Hf2Ga (space group I4/mcm) / r2SCAN / density: 12.06 g/cm³ / energy above competing phases: -10 meV/atom / cohesive energy: 5.65 eV/atom / states at Fermi level: 0.83 per eV per atom
alpha-VIr / r2SCAN / density: 14.85 g/cm³ / energy above competing phases: -47 meV/atom / cohesive energy: 6.50 eV/atom / states at Fermi level: 0.38 per eV per atom
ScAsTe (space group P4/nmm) / r2SCAN / density: 6.12 g/cm³ / energy above competing phases: 73 meV/atom / cohesive energy: 4.14 eV/atom / states at Fermi level: 0.32 per eV per atom
2H delafossite AgAlO2 / r2SCAN / density: 6.29 g/cm³ / energy above competing phases: -59 meV/atom / cohesive energy: 5.22 eV/atom
Sb4Te3Se3 (space group Cm) / r2SCAN+rVV10 / density: 6.11 g/cm³ / energy above competing phases: 3 meV/atom / cohesive energy: 2.89 eV/atom
Sr6YSc(BO3)6 (space group R-3) / r2SCAN / density: 4.19 g/cm³ / energy above competing phases: -9 meV/atom / cohesive energy: 6.54 eV/atom
Ru3Os (space group P63/mmc) / r2SCAN / density: 15.05 g/cm³ / energy above competing phases: 0 meV/atom / cohesive energy: 6.76 eV/atom / states at Fermi level: 0.68 per eV per atom
ScSbSe3 (space group R3m) / r2SCAN+rVV10 / density: 5.26 g/cm³ / energy above competing phases: 41 meV/atom / cohesive energy: 4.11 eV/atom
Ag2CdSiS4 (space group I-42m) / r2SCAN+rVV10 / density: 4.58 g/cm³ / energy above competing phases: 15 meV/atom / cohesive energy: 3.65 eV/atom
Er3Rh3Ga8 (space group Immm) / r2SCAN / density: 9.26 g/cm³ / energy above competing phases: 39 meV/atom / states at Fermi level: 0.51 per eV per atom
Rb2Au3Pb (space group Pmma) / r2SCAN / density: 8.92 g/cm³ / energy above competing phases: -11 meV/atom / cohesive energy: 2.78 eV/atom / states at Fermi level: 0.34 per eV per atom
C14 Ta2Ni3Si / PBEsol / density: 12.41 g/cm³ / energy above competing phases: 35 meV/atom / states at Fermi level: 1.30 per eV per atom
KNaGdTaO5 (space group P4/nmm) / r2SCAN / density: 6.05 g/cm³ / energy above competing phases: -12 meV/atom / cohesive energy: 6.09 eV/atom
ScTiN2 (space group R-3m) / r2SCAN / density: 4.88 g/cm³ / energy above competing phases: -1 meV/atom / cohesive energy: 6.63 eV/atom
C14 HfAl2 (space group P63/mmc) / r2SCAN / density: 7.53 g/cm³ / energy above competing phases: -51 meV/atom / cohesive energy: 5.03 eV/atom / states at Fermi level: 0.28 per eV per atom; vs measured: density = 7.532 g/cm³ (X-ray)
Ca2Mg2As2O (space group C2/m) / r2SCAN / density: 3.48 g/cm³ / energy above competing phases: 167 meV/atom / cohesive energy: 3.90 eV/atom